Q: What does r2SCAN meta-GGA give for Mg2SbSe (#166)?
A: The ρ × λ (worst axis) is 712 ×10⁻¹⁶ Ω m².

Q: What does HSE06 hybrid DFT give for N2H8SnP4O13 (#2)?
A: The calculated direct gap Eg^dir is 6.30 eV, the calculated SOC-corrected band gap is 6.30 eV and the calculated smallest same-k valence-to-conduction gap with SOC is 6.30 eV.

Task: estimate the r2SCAN+U+rVV10 shifted to the HSE06 gap result for VF4 (C2/c).
Answer: direct optical absorption onset E_onset at 1 μm⁻¹ 3.51 eV, calculated absorption onset relative to the band gap 0.37 eV, direct optical absorption onset E_onset at 10 μm⁻¹ 3.61 eV, direct contribution to the absorption coefficient at 589 nm 0.00 per μm and ideal PCE at 0.5 μm absorber thickness (direct transitions only) 1.8 %

Q: What does r2SCAN meta-GGA give for YPd4Au2 (I4/mmm)?
A: The DOS at the Fermi level is 0.33 per eV per atom.

Task: estimate the r2SCAN meta-GGA result for Cu2NiLa (#2).
Answer: mean atoms-in-molecules (AIM) charge on La 1.34 e, mean atoms-in-molecules (AIM) charge on Ni -0.55 e and mean atoms-in-molecules (AIM) charge on Cu -0.39 e

Q: What does r2SCAN meta-GGA give for Gd4CeP5 (#12)?
A: The minimum Gd–P interatomic distance is 2.87 Å and the minimum Ce–P interatomic distance is 2.90 Å.

Q: What does r2SCAN meta-GGA give for HfRhSr2O6 (#12)?
A: The DOS at the Fermi level is 0.38 per eV per atom.

Task: estimate the r2SCAN+rVV10 result for Bi6GeTe10 (#166).
Answer: ⟨V_Bader⟩(Bi) 27.2 Å³, ⟨V_Bader⟩(Ge) 20.6 Å³ and ⟨V_Bader⟩(Te) 39.3 Å³

Task: estimate the r2SCAN meta-GGA result for AlGa2Sc6 (#71).
Answer: ε2^inter(3 eV) 8.6 and ε2^inter(5 eV) 6.9

Task: estimate the r2SCAN meta-GGA result for Ca6Au5P (Cmmm).
Answer: ε′(633 nm) -7.3 and ε2 at 633 nm 11

Task: estimate the r2SCAN meta-GGA result for PtCuLiO4 (#74).
Answer: me* 7.80 m_e

Task: estimate the r2SCAN+rVV10 result for USe2Br (Cmcm).
Answer: mean atoms-in-molecules (AIM) charge on U 1.99 e, mean atoms-in-molecules (AIM) charge on Se -0.73 e and mean atoms-in-molecules (AIM) charge on Br -0.53 e

Q: What does r2SCAN meta-GGA give for Sn4La10O3 (#139)?
A: The wavelength at the reflectance minimum is 490 nm and the R at the reflectance dip is 40 %.

Q: What does r2SCAN meta-GGA give for InPdCa (#62)?
A: The Pd 4d orbital occupancy per atom is 9.5, the palladium 4d band centre (filled states only, Fermi level at zero) is -3.03 eV, the In 5s orbital occupancy per atom is 1.4, the indium 5s band centre (filled states only, Fermi level at zero) is -5.57 eV, the In 5p orbital occupancy per atom is 2.5 and the indium 5p band centre (filled states only, Fermi level at zero) is -2.32 eV.

Q: What does r2SCAN+rVV10 give for Nb3I7Br (#8)?
A: The me* is 4.60 m_e.

Task: estimate the r2SCAN meta-GGA result for La2Ni2Ge (Immm).
Answer: electric field gradient Vzz at La 9.67 ×10²¹ V/m², EFG asymmetry parameter η at the La site 0.03, magnitude of the La quadrupole coupling constant 48.2 MHz, highest La NQR frequency 10.3 MHz, electric field gradient Vzz at Ni 7.42 ×10²¹ V/m² and EFG asymmetry parameter η at the Ni site 0.09

Task: estimate the r2SCAN meta-GGA result for In2Y5Ge2 (#64).
Answer: abs. cross section per particle volume (small sphere in water, 400–700 nm) 19 μm²/μm³ and abs. cross section per particle volume (small sphere in water, 700–1350 nm) 6.7 μm²/μm³

Q: What does r2SCAN meta-GGA give for Bi13O20 (#197)?
A: The total magnetic moment per atom is 0.03 μB per atom.

Q: What does r2SCAN meta-GGA give for GaZn4Au3Ba2 (#115)?
A: The ρ × λ (worst axis) is 35.2 ×10⁻¹⁶ Ω m².

Q: What does r2SCAN meta-GGA give for La2Pt3AgZn4 (P-4m2)?
A: The wavelength at the reflectance minimum is 400 nm and the R at the reflectance dip is 45 %.

Task: estimate the r2SCAN meta-GGA result for Pt8La3Ge (#160).
Answer: La 5d orbital occupancy per atom 2.1, lanthanum 5d band centre (filled states only, Fermi level at zero) -3.39 eV, La 4f orbital occupancy per atom 0.2, lanthanum 4f band centre (filled states only, Fermi level at zero) -2.55 eV, Pt 5d orbital occupancy per atom 8.9 and platinum 5d band centre (filled states only, Fermi level at zero) -3.45 eV

Q: What does r2SCAN meta-GGA give for CuRhNi6 (#69)?
A: The ΔEf is 0.03 eV/atom.

Q: What does r2SCAN+rVV10 give for Np2RbS6 (#71)?
A: The ΔEf is -1.56 eV/atom.

Q: What does r2SCAN meta-GGA give for Fe11WY (#44)?
A: The density of states at the Fermi level with spin-orbit coupling is 0.60 per eV per atom and the atomisation energy per atom including spin-orbit effects is 4.74 eV/atom.